Simulation summary

Crystal  Symmetry  Method  Remark  Mixing energy relative to LaAlSe2 and LaAlS2 in the P21/m structure [meV per atom]
Al2La2SeS3  Pm, monoclinic  LDA  doubtful: it includes the strain energy of another functional's geometry  12.54
Al2La2Se3S  Pm, monoclinic  r2SCAN  doubtful: the cell and its end members may not have kept one structure  13.04